First-principles data

With TASK, we obtain for an O vacancy with added H near the SiO2/Si(001) interface (0.5 Å from interface 1 on the amorphous SiO2 side) (remark: one site in one model; the same calculation in HSE06 missed its lab check) a +1/0 trap level above the silicon valence band edge of 0.78 eV and a 0/-1 trap level above the silicon valence band edge of 0.62 eV.